Simulation summary

With RPBE//rev-vdW-DF2, we obtain for AlCl2F(ads) → AlCl2(ads) + F(ads) on Al-terminated Ni2Al3(10-11) an activation barrier relative to the adsorbed reactant of 0.52 eV and a transition-state energy relative to the gas-phase reactant of -1.40 eV.